Simulation summary

r²SCAN run on intermetallic Ru2Al3 (space group I4/mmm, tetragonal), Sb_Al, lowest-energy inequivalent site, rich limits bounded by the elemental phases or spontaneous vacancy formation, competing compounds not considered (remark: not checked against measurements) finished: defect formation energy of dissolved Sb, Ru-rich chemical potentials, bulk Sb reference = 0.01 eV, defect formation energy of dissolved Sb, Al-rich chemical potentials, bulk Sb reference = 1.29 eV
HSE06 (relaxed in HSE06) run on N dopant at the O site of amorphous Ga-Zn-O with cation ratio Ga:Zn = 2:1, O site, d(O–Ga) = 1.82, 1.95 Å and d(O–Zn) = 1.98 Å in the pristine structure, EF = E_CBM, chemical potentials from ½N2 and ½O2 (remark: a learned potential made the glass; not checked against measurements, and a related check on crystals missed; one site in one model) finished: E_f (q = +1) = 5.32 eV, E_f (q = 0) = 4.31 eV, E_f (q = -1) = 3.52 eV
r²SCAN molecular dynamics run on Cl-exchanged α-quartz SiO2(0001) (9.7 geminal silanols per nm², 9.7 OH→Cl exchanges per nm²), one impact of a neutral 50 eV Ar atom, incident along the surface normal, aim point 0.1 Å from the topmost Si, trajectory 1.31 Å from Cl (1.5 Å above the top) and 0.10 Å from a top Si, T = 0 K, depth measured down from the topmost host atom (negative above) (remark: one trajectory, not a mean) finished: projectile kinetic energy Ek at time 28.1 fs = 16.49 eV, projectile kinetic energy Ek at time 30.6 fs = 12.40 eV, projectile kinetic energy Ek at time 51.4 fs = 4.38 eV, projectile kinetic energy Ek at time 96.8 fs = 1.49 eV, projectile kinetic energy Ek at time 119.3 fs = 1.47 eV, projectile kinetic energy Ek at time 166.5 fs = 1.46 eV
LAK on r²SCAN geometries run on a-InGaO (In:Ga = 1:1), metal atom (of those within 4 Å) whose 1s level changes most at an O vacancy (charge +2) (remark: such values missed their lab check; a learned potential made the glass; some sites include a lasting rearrangement of the glass) finished: mean absolute ⁷¹Ga quadrupolar coupling constant C_Q over 11 sites where that atom is Ga = 21.6 MHz, smallest magnitude of the ⁷¹Ga quadrupole coupling constant C_Q over 11 sites where the metal is Ga = 7.9 MHz, maximum absolute ⁷¹Ga quadrupolar coupling constant C_Q among 11 sites where that atom is Ga = 36.0 MHz, 1σ spread of the ⁷¹Ga NQCC (C_Q, absolute value) across 11 Ga-occupied sites = 9.5 MHz, mean ⁷¹Ga NQCC magnitude C_Q, averaged over the 5 sites bonded to 4 O = 26.3 MHz, mean ⁷¹Ga NQCC magnitude C_Q, averaged over the 6 sites bonded to 5 O = 17.7 MHz
LAK on r²SCAN geometries run on amorphous Ga2O3, Ga atom (bonded to 5 O; to 4 O without the defect; 2.55 Å from the defect) at interstitial H (charge -1; as a hydroxyl; nearest metals Ga at 2.4 Å, Ga at 2.5 Å, Ga at 2.8 Å, Ga at 3.0 Å and Ga at 3.0 Å) (remark: such values missed their lab check; a learned potential made the glass; metals trap two of the electrons; includes a lasting rearrangement of the glass) finished: C_Q(⁷¹Ga) = 18.8 MHz
r²SCAN+rVV10 run on Si(100)-(2×1) with coadsorbed NH2 and H (one pair per dimer, all NH2 along one edge of the dimer row), band of the wag of NH2 bonded to Si (mixed with the bend of SiH bonded to three Si; the higher in wavenumber of 2 such; one mode per cell) at the reacting site after the step N-H* + SiMe3(NMe2) → N-SiMe3* + HNMe2, lateral cell size 1.2 nm² (remark: not checked against measurements; the product may have lower forms) finished: surface-normal component of the infrared intensity per cell = 17 km/mol
r²SCAN on HSE06 geometries run on α-alumina (space group R-3c, rhombohedral), nearest-neighbor Zn_Al–V_Al pair, -1 charge state, S = 3/2, symmetry close to C1 (remark: the ground state is unsure) finished: total spin population on the Al atoms = -0.04 electrons, total spin population on the O atoms = 2.98 electrons, total spin population on the Zn atoms = 0.06 electrons
HSE06 run on silicon carbodiimide nitride (space group Aea2, orthorhombic), Pt_C (remark: spin-orbit coupling matters here, and is left out; less sure for a partly filled d or f shell; the host's gap may be too narrow) finished: (0/+) level relative to the valence band maximum = 0.38 eV, (0/+) level's depth below the conduction band minimum = 5.40 eV, (-/0) level relative to the valence band maximum = 3.10 eV, (-/0) level's depth below the conduction band minimum = 2.69 eV, (2-/-) level relative to the valence band maximum = 3.87 eV, (2-/-) level's depth below the conduction band minimum = 1.92 eV
r²SCAN run on (V_O + F) near the interface of amorphous SiO2 with overlying orthorhombic Hf0.5Zr0.5O2(100), 1.8 Å from interface 1, on the orthorhombic Hf0.5Zr0.5O2 side (remark: one site in one model; shallow levels aren't counted) finished: favored charge state at EF = EV of orthorhombic Hf0.5Zr0.5O2 = 1 e, preferred charge state with EF at the bottom of the conduction band of orthorhombic Hf0.5Zr0.5O2 = 0.00 e
binary-encounter-Bethe (BEB) theory on G0W0 levels//ωB97X-D3(BJ) run on gaseous GeMe(NH2), name: amido(methyl)germanium (remark: not checked against measurements) finished: total electron impact ionisation cross-section at 10 eV = 0.343 Å², total electron impact ionisation cross-section at 12 eV = 1.05 Å², total electron impact ionisation cross-section at 15 eV = 2.37 Å², total electron impact ionisation cross-section at 20 eV = 4.69 Å², total electron impact ionisation cross-section at 30 eV = 7.76 Å², total electron impact ionisation cross-section at 50 eV = 9.90 Å²
DD-PBE0 on HSE06 geometries run on germanium, nearest-neighbor Sb_Ge–V_Ge pair, at the measured lattice, charge -2, spin 1/2, about Cs symmetry, nucleus: Sb with 3 Ge at 2.64 to 2.65 Å, part of the defect, 3.37 Å from the atom with the most spin (remark: probably depends on the cell's size; the isotropic part lacks core polarization) finished: ¹²¹Sb isotropic hyperfine parameter a = -23.3 MHz, axial component (A∥ − A_iso)/2 of the antimony-121 hyperfine tensor = -0.31 MHz
PBE0-D3(BJ) on r²SCAN+rVV10 geometries run on organosilica glass (SiCOH) with Si:CH3 = 3:1 (model composition Si30C10O55H30), reaction Si-CH3 + H2S → Si-SH + CH4 of one molecule with one Si-CH3 bond, attack on Si bonded to 3 O and 1 C, cleaving one typical 1.83 Å bond to C that carries 3 H and 1 Si, at 110°, 111° and 112° to that bond (remark: not checked against measurements; the glass is a bond-switching model) finished: initial-state energy (molecule next to the bond) referenced to the free gas and the bare glass = -0.46 eV
HISS run on baddeleyite (zirconia), As_O, O site surrounded by 3 Zr atoms averaging 2.09 Å away, m_tot(q = +2) = 1 μB, m_tot(q = +1) = 0 μB (remark: it has rearranged away from the named sites; one charge is never the lowest (negative U); the host also self-traps holes; such values missed their lab check) finished: vertical emission energy for radiative hole capture at charge state +1 = 2.13 eV, vertical photoionization energy for hole emission from charge state +2 = 4.26 eV
r²SCAN+rVV10 run on α-PbO2-type TiO2 with 1 Y for Ti and 1 V for Ti in 16 formula units, lowest arrangement found, stress-free, space group P1 (remark: not checked against measurements; the α-PbO2-type cell's phonons weren't tested) finished: lattice constant along the shortest axis = 4.578 angstrom, intermediate unit-cell length = 4.915 angstrom, largest lattice constant = 5.521 angstrom, formula-unit volume = 31.05 Å³, maximum atomic displacement from ideal positions = 0.40 angstrom
RPBE//rev-vdW-DF2 run on dissociation step SiH(CH3)3(ad) → SiH(CH3)2(ad) + CH3(ad) on Mo(110) precovered with 7.1 × 10¹⁴ CH3/cm², simulation cell of 1.12 nm² in the surface plane (remark: the layer rearranges into a higher form than its reference, and a lower one may exist; only an estimate, as no saddle converged; the reactant is unbound in this method, so this means little) finished: ETS − EIS, with the adsorbed reactant as initial state = 3.49 eV
collision-limit rate theory on ωB97M-V//ωB97X-D3(BJ) run on the gas-phase protolysis TiH2I2 + H2 → TiH3I + HI (remark: this method missed its lab check on rates; no saddle was found, and the real rate may be far lower) finished: upper limit to log₁₀ k at 100 °C (high-pressure limit, k in cm³ molecule⁻¹ s⁻¹) = -32.6, upper limit to log₁₀ k at 200 °C (high-pressure limit, k in cm³ molecule⁻¹ s⁻¹) = -27.4, upper limit to log₁₀ k at 300 °C (high-pressure limit, k in cm³ molecule⁻¹ s⁻¹) = -24.0, upper limit to log₁₀ k at 400 °C (high-pressure limit, k in cm³ molecule⁻¹ s⁻¹) = -21.7
HSE06 on r²SCAN+rVV10 geometries run on free-standing (010) slab of polar orthorhombic (Pca21) Hf0.5Zr0.5O2 with 4 cation layers, c-axis polarization, alternating hafnium and zirconium planes, H2O uptake of 2 per 27 Å² per side (remark: not checked against measurements; sensitive to the arrangement of H; the k-mesh can miss a band edge) finished: Eea averaged over the two sides = 2.28 eV
HSE06-D3(BJ)//r²SCAN+rVV10 run on H-covered Ge(111), neutral Pb atom on Ge's site, 1.25 nm² cell (remark: r2SCAN+rVV10 missed its lab check) finished: surface segregation energy relative to the eighth atomic layer (negative when favoured) = 0.22 eV, segregation energy from layer 8 to layer 2, negative if favorable = 0.02 eV, energy of the substituent in layer 3 relative to layer 8 (negative if favourable) = -0.05 eV, segregation energy from the eighth atomic layer to the fourth atomic layer (negative if favourable) = -0.01 eV
PBEsol on HSE06 geometries run on amorphous HfO2 on amorphous In3GaZn2O8, interstitial H (charge +1; 0.7 Å into the amorphous HfO2 from the interface; nearest its centre are H at 0.0 Å, O at 1.0 Å and O at 2.3 Å) in a stack (remark: atoms' shifts narrowly missed their lab check; one small model of the interface) finished: initial-state Hf 4f XPS shift produced by the defect at a single atomic site 3.3 Å from its center = 0.11 eV
CCSD(T)//ωB97X-D3(BJ) run on the gas-phase ion-pair formation e⁻ + GeCl3(OEt) → GeCl3⁻ + OEt⁺ (rearranged) + e⁻ (remark: not checked against measurements) finished: thermodynamic threshold (T = 0 K) = 6.32 eV
RPBE on rescaled r²SCAN geometries run on rhodium silicide (space group Pnma, orthorhombic), C bound to the Rh vacancy, C with 4 Si and 1 Rh neighbours, host Si off its lattice sites, vacancy formation included, C from CH4 releasing H2, μ_Rh from elemental Rh (remark: not checked against measurements) finished: dissolution energy neglecting zero-point vibrations = 5.60 eV, solution energy including r2SCAN zero-point energy = 5.07 eV
r²SCAN+rVV10 run on clean InP (110) facet, reaction Ga(C2H5)3(g) → Ga(C2H5)2* + C2H5* (dissociative adsorption; Ga(C2H5)2 goes to the P atom and C2H5 to the In atom) at two top atoms that face each other across a trough (bare In and bare P), 1.47 nm² slab cell (remark: not checked against measurements) finished: pre-reaction adsorption energy, negative when bound = -1.55 eV, overall reaction energy, from the separated reactants to the product = -1.50 eV
r²SCAN+rVV10 run on a regular Si-Si bond near the interface of SiO2 on Si0.75Ge0.25(001) strained to Si, 1.5 Å into the Si0.75Ge0.25 from interface 1, total charge 0, reaction: Si-Si + H2 → Si-H + H-Si (remark: one path at one site in one model; not checked against measurements) finished: forward activation energy = 1.04 eV, reverse reaction barrier = 1.46 eV, ΔE = E_final − E_initial = -0.42 eV
r²SCAN run on substitutional palladium on an titanium site in a-Ti47N33O20, site-averaged (remark: not checked against measurements; a learned potential made the glass; other atoms move most in some hops; sites were chosen for an easy hop of the host's atom) finished: Em (hop into adjacent Ti vacancy) = 0.37 eV